Simulation summary

crystal, symmetry, case, method, remark, quadrupole coupling eQVzz/h of ²⁷Al [MHz], net spin on the atom (in its Voronoi cell) [electrons]
theta-Al2O3, C2/m, "N on O's site next to a vacancy of O, charge 0, spin 1/2, on the O site with 3 Al at a mean 1.83 Å and the O site with 4 Al at a mean 1.93 Å, about Cs symmetry, nucleus: Al with 3 O at 1.75 to 1.78 Å, with the most spin", DD-PBE0 on HSE06 geometries, this charge is never the stable one, 6.91, 0.483
AlN, -, "Ga dopant on an Al site adjacent to a Ti dopant on an Al site, charge 0, spin 1/2, about C1 symmetry, nucleus: Al with 4 N at 1.87 to 1.89 Å, 3.19 Å from the atom with the most spin", r²SCAN on HSE06 geometries, -, 1.86, 0.006